r²SCAN run on Sr8Pd5Au (I-4, tetragonal), K replacing Sr (next to 1 Au and 2 Pd), substituted fraction x = 1/16 (remark: doubtful) finished: substitution energy = 0.99 eV